Calculated properties

vacuum-separated HfO2 (001) slab containing 4 cation planes and constructed from the tetragonal structure (space group P42/nmc), indexed on a 3.6 × 3.6 × 5.2 Å cell, in-plane lattice relaxed, with areas as cut, bare by one-shot HSE06 on r2SCAN+rVV10 orbitals and geometries (remark: not checked against measurements) => bulk energy difference ΔE, parent phase minus monoclinic (P21/c) phase 155.5 meV per cation